r2SCAN with independent particles and HSE06's gap, at 589 nm gives NdTiSbO6 in P-1 (gap: HSE06, wavelength: 589, thickness: 500) (remark: 4f levels left out) a sub-direct-gap refractive index n(589 nm) of 2.05 and a birefringence Δn at 589 nm for a photon energy below the direct gap of 0.096.
r2SCAN+U with independent particles and HSE06's gap, at 589 nm predicts that magnesium nickel tantalum oxide (Mg2Ni2Ta2O9) in P-3c1 (gap: HSE06, wavelength: 589, thickness: 500) has a sub-direct-gap refractive index n(589 nm) of 2.05 and a birefringence Δn at 589 nm for a photon energy below the direct gap of 0.054.
r2SCAN with independent particles and HSE06's gap, at 589 nm predicts that lithium barium aluminum nitride (LiBaAl3N4) in P42/m (gap: HSE06, wavelength: 589, thickness: 500) has a sub-direct-gap refractive index n(589 nm) of 2.22 and a birefringence Δn at 589 nm for a photon energy below the direct gap of 0.065.
r2SCAN+U with independent particles and HSE06's gap, at 589 nm gives MgFe2O3 in C2/c (gap: HSE06, wavelength: 589, thickness: 500) a sub-direct-gap refractive index n(589 nm) of 2.10 and a birefringence Δn at 589 nm for a photon energy below the direct gap of 0.047.
r2SCAN with independent particles and HSE06's gap, at 589 nm gives LiSiB6 in Cmce (gap: HSE06, wavelength: 589, thickness: 500) a sub-direct-gap refractive index n(589 nm) of 2.95 and a birefringence Δn at 589 nm for a photon energy below the direct gap of 0.056.
r2SCAN with independent particles and HSE06's gap, at 589 nm gives FeGaAlSe4 in I-4 (gap: HSE06, wavelength: 589, thickness: 500) a sub-direct-gap refractive index n(589 nm) of 2.40 and a birefringence Δn at 589 nm for a photon energy below the direct gap of 0.018.
r2SCAN with independent particles and HSE06's gap, at 589 nm predicts that B2SeS in R3m (gap: HSE06, wavelength: 589, thickness: 500) has a sub-direct-gap refractive index n(589 nm) of 2.61 and a birefringence Δn at 589 nm for a photon energy below the direct gap of 0.453.
r2SCAN with independent particles and HSE06's gap, at 589 nm predicts that Li8Sr3Ca3CuP3N12 in P21 (gap: HSE06, wavelength: 589, thickness: 500) has a sub-direct-gap refractive index n(589 nm) of 2.20 and a birefringence Δn at 589 nm for a photon energy below the direct gap of 0.099.
r2SCAN with independent particles and HSE06's gap, at 589 nm gives cadmium aluminum oxide (Cd2Al2O5) in Cc (gap: HSE06, wavelength: 589, thickness: 500) a sub-direct-gap refractive index n(589 nm) of 1.93 and a birefringence Δn at 589 nm for a photon energy below the direct gap of 0.006.
r2SCAN+rVV10 with independent particles and HSE06's gap, at 589 nm predicts that sodium silver manganese chloride (Na4Ag2MnCl8) in I4/mmm (gap: HSE06, wavelength: 589, thickness: 500) has a sub-direct-gap refractive index n(589 nm) of 1.79 and a birefringence Δn at 589 nm for a photon energy below the direct gap of 0.005.
r2SCAN+U with independent particles and HSE06's gap, at 589 nm predicts that Cs8Fe8SnSi15O48 in P1 (gap: HSE06, wavelength: 589, thickness: 500) has a sub-direct-gap refractive index n(589 nm) of 1.64 and a birefringence Δn at 589 nm for a photon energy below the direct gap of 0.005.
r2SCAN+rVV10 with independent particles and HSE06's gap, at 589 nm gives Li2V7Si4S16 in P1 (gap: HSE06, wavelength: 589, thickness: 500) a sub-direct-gap refractive index n(589 nm) of 2.58 and a birefringence Δn at 589 nm for a photon energy below the direct gap of 0.095.
r2SCAN+U with independent particles and HSE06's gap, at 589 nm predicts that ordered Cs3In0.5Ga0.5Nb4W4O24 in P1 (gap: HSE06, wavelength: 589, thickness: 500) has a sub-direct-gap refractive index n(589 nm) of 2.28 and a birefringence Δn at 589 nm for a photon energy below the direct gap of 0.063.
r2SCAN with independent particles and HSE06's gap, at 589 nm gives wurtzite boron monophosphide (gap: HSE06, wavelength: 589, thickness: 500) a sub-direct-gap refractive index n(589 nm) of 2.95 and a birefringence Δn at 589 nm for a photon energy below the direct gap of 0.083.
r2SCAN+U with independent particles and HSE06's gap, at 589 nm predicts that CoSc2O4 in Fd-3m (gap: HSE06, wavelength: 589, thickness: 500) has a sub-direct-gap refractive index n(589 nm) of 2.01 and a birefringence Δn at 589 nm for a photon energy below the direct gap of 0.001.